Within r²SCAN (our DFT code, free layers: 2, k points: 12, layers: 4), O on Re–Ir–Re(0001) under -1% strain is found to have a ΔE_ads(O, θ = 1/4 ML) of -3.71 eV and a perpendicular stretch frequency ν_⊥ of O adatoms at 1/4 ML of 536 cm-1.

substitutional S on Ge site 3 of plane 3, with 3 Ge and 1 Si nearest neighbors, in sample 4 of an amorphous Ti0.62(Si,Ge)0.38 contact to Si0.5Ge0.5 was studied in r²SCAN (our DFT code, on VASP's structure, k points: 4), where its segregation energy E_seg from the bulk equals -1.23 eV and its change in electron Schottky barrier height equals -0.356 eV.

Within HSE, B diffusion (q = +1) via Si²⁺-Si³⁺-O at the SiO2/Si(110) interface (model E, entry 42: d(Si-Si) = 2.34 Å, ∠Si-O-Si = 141°) is found to have an E_final − E_initial for the jump of -0.360 eV.

Co Σ5(100) twist GB + F_i (site 3) + N_Co (loose site) + B_Co (tight site) was studied in PET-OMATPES (a learned potential, grain ang: 12), where its E_seg per defect equals -1.32 eV and its grain boundary excess volume equals 0.991 angstrom.

Si migration along the Si⁰–Si³⁺–O path at a rough Si(001)/SiO2 interface (entry 25, Si–Si bond length 2.37 Å, Si–O–Si bond angle 141°) was studied in HSE06 (CP2K, on relaxed structures, arrangements: 3), where its E_form vs. the atom in crystalline Si equals 3.47 eV.

H3C-SiH2F bond activation by insertion of GeH2 was studied in CCSD(T) at the basis limit, where its energy of the insertion transition state relative to the free reactants equals 51.06 kJ mol⁻¹ and its ΔE of reaction equals -130.50 kJ mol⁻¹.

Within r²SCAN, a Σ27(115) grain boundary in Cu with substitutional S at the loose site is found to have an E_seg per defect of -0.39 eV, a GB energy of 0.43 J/m², a grain boundary excess volume of 1.26 angstrom and a RA product of 0.645 fΩ m².

the second variant of the Σ13(320) molybdenum grain boundary with one carbon atom occupying interstitial position 1 and another occupying interstitial position 2 was studied in LDA (VASP, on a learned potential's structure), where its E_seg per defect equals -2.42 eV.

Sb_Si on the film side of the a-Ti0.62(Si,Ge)0.38/Si0.5Ge0.5 interface (sample 3, site 1, coordination: 4 Ti + 3 Ge) was studied in HSE06+SOC, where its segregation energy E_seg from the bulk equals -0.77 eV and its change in electron Schottky barrier height equals -0.059 eV.

Within r²SCAN (CP2K, on a learned potential's structure, mesh ang: 28, transmission mesh ang: 130), the Ru (10-14) GB with O interstitials at sites 1 and 3 is found to have a RA product of 0.79 fΩ m².

O-covered Fe(110) under a strain of -1.3% was studied in RPA (VASP, layers: 4), where its ΔE_ads(O, θ = 1/4 ML) equals -3.13 eV.

Within HSE, O hopping along O-Si⁴⁺-O in amorphous SiO2, model B (around 32: Si-O-Si 129° and 137°) is found to have an E_final − E_initial for the jump of 0.140 eV.

Within r²SCAN (our DFT code, free layers: 2, k points: 12, layers: 4), O adsorbed on monolayer Ir on Ru/Os(0001) is found to have an oxygen adsorption energy for the coverage step from 1/2 to 1 ML of -0.31 eV.

a Σ13(134) grain boundary in Mo with a vacancy at the tight site in a 2-fold supercell was studied in r²SCAN, where its E_seg per defect equals -0.208 eV, its GB energy equals 2.845 J/m² and its grain boundary excess volume equals 0.458 angstrom.

a Σ5(210) grain boundary in Mo with S at interstitial site 2 and a vacancy at the loose site was studied in r²SCAN, where its E_seg per defect equals -3.07 eV and its grain boundary excess volume equals 0.782 angstrom.

Within the mean of r²SCAN and BEEF-vdW, O-covered Pd(111) under a strain of +5% is found to have a ΔE_ads(O, θ = 1/4 ML) of -1.51 eV, an adsorption energy E_ads of the O added between 1/4 and 1/2 ML of -0.97 eV, a perpendicular stretch frequency ν_⊥ of O adatoms at 1/4 ML of 369 cm-1 and an energy cost of switching the first and second atomic layers with O on the surface of 0.00 eV atom⁻¹.

Within HSE06 (VASP), the O2/Co(0001) system without coadsorbates is found to have an activation energy for O2 dissociation of 0.15 eV, an O2 dissociative adsorption energy E_ads of -4.73 eV and a Φ before O2 adsorption of 4.84 eV.

a (21-30) grain boundary in Ru with C for its roomy atom was studied in r²SCAN (CP2K, on a learned potential's structure, f shell: True, mesh ang: 28, transmission mesh ang: 130), where its RA product equals 0.979 fΩ m².

the elementary bismuth diffusion step along Si⁰–Si³⁺–O in structure B of the (001)-oriented Si–SiO2 interface (entry 5 with Si–Si = 2.34 Å and Si–O–Si = 137°) strained by +0.4% was studied in HSE, where its E_final − E_initial for the jump equals 0.400 eV.

Within HSE06 (VASP, on a learned potential's structure, mesh: 2, spin orbit: False), P hopping along O-Ge(for Si⁴⁺)-O at a Si(001)/SiO2 interface, model A (around 32: Si-O-Si 167° and 165°) is found to have an E_final − E_initial for the jump of -0.240 eV.

the Ge hop at Si(110)/SiO2 (interface model A, path Si¹⁺-O-C with C replacing Si²⁺, across #10, Si-O-Si = 139°, strain ε = +4.2%) was studied in HSE06 (CP2K, on relaxed structures), where its migration barrier equals 1.63 eV.

Within r²SCAN, P for Ge in plane 5 (site 3, with 2 Ge and 2 Si as neighbours) at a contact of amorphous Ti0.50(Si,Ge)0.50 on Si0.5Ge0.5, sample 22 is found to have a volume increase due to the dopant of -1.38 Å3, a remaining energy difference once the dopant is removed of 0.00044 eV and an abs(ΔV) remaining after removal of the dopant of 0.21 Å3.

Ga for Si in the film (site 1, with 2 Ti and 4 Si as neighbours) at a contact of amorphous Ti0.50Si0.50 on Si, sample 6 was studied in r²SCAN (our DFT code, unrelaxed, k points: 2), where its segregation energy E_seg from the bulk equals -0.73 eV and its change in electron Schottky barrier height equals 0.123 eV.

Within HSE06 (VASP, unrelaxed, k points: 2), a-Ti0.50Si0.50/Si (contact sample 14, dopant: B_Si, plane 3, site 4, NN: 4 Si) is found to have a segregation energy E_seg from the bulk of -0.85 eV and a change in electron Schottky barrier height of 0.390 eV.